First-principles data

1. monoclinic FeNi2Se4 (space group C2/m): r²SCAN elastic modulus c44 41.9 GPa, elastic modulus c55 34.9 GPa, elastic modulus c66 28.2 GPa, elastic modulus c15 -11.0 GPa, elastic modulus c25 1.5 GPa, elastic modulus c35 -5.8 GPa
2. tetragonal Hf3TiZn2 (space group P4mm): r²SCAN elastic modulus c11 194 GPa, elastic modulus c12 60.3 GPa, elastic modulus c13 99.2 GPa, elastic modulus c33 158 GPa, elastic modulus c44 112 GPa, elastic modulus c66 43.3 GPa
3. monoclinic CoGa2Sc2 (space group C2/m): r²SCAN elastic modulus c11 151 GPa, elastic modulus c12 66.1 GPa, elastic modulus c13 58.4 GPa, elastic modulus c22 114 GPa, elastic modulus c23 91.2 GPa, elastic modulus c33 138 GPa
4. tetragonal Ni5TiZn4 (space group P4/mmm): r²SCAN elastic modulus c11 233 GPa, elastic modulus c12 113 GPa, elastic modulus c13 160 GPa, elastic modulus c33 193 GPa, elastic modulus c44 115 GPa, elastic modulus c66 76.6 GPa
5. triclinic C7H7N2O8Pr (space group P-1): r2SCAN+rVV10 elastic modulus c11 37.4 GPa, elastic modulus c12 25.8 GPa, elastic modulus c13 23.4 GPa, elastic modulus c22 55.9 GPa, elastic modulus c23 24.0 GPa, elastic modulus c33 70.3 GPa
6. cubic NNi8 (space group Fm-3m): r²SCAN elastic modulus c11 294 GPa, elastic modulus c12 184 GPa, elastic modulus c44 79.0 GPa
7. orthorhombic NbPTa2 (space group Cmcm): r²SCAN elastic modulus c44 101 GPa, elastic modulus c55 140 GPa, elastic modulus c66 93.4 GPa
8. monoclinic Ca2Hf3O8 (space group C2/m): r²SCAN elastic modulus c11 179 GPa, elastic modulus c12 63.1 GPa, elastic modulus c13 83.2 GPa, elastic modulus c22 266 GPa, elastic modulus c23 108 GPa, elastic modulus c33 217 GPa